First-principles data

Formula & Symmetry & Case & Functional & n-type Seebeck coefficient S (10¹⁹ cm⁻³, 300 K, DOS-proportional scattering) [uV/K] & p-type Seebeck coefficient S (10¹⁹ cm⁻³, 300 K, DOS-proportional scattering) [uV/K] \\
\hline
InTiTaO6 & P42nm & temperature: 300, doping: 19 & scattering in proportion to the density of states in r2SCAN with spin-orbit coupling & -286 & 322 \\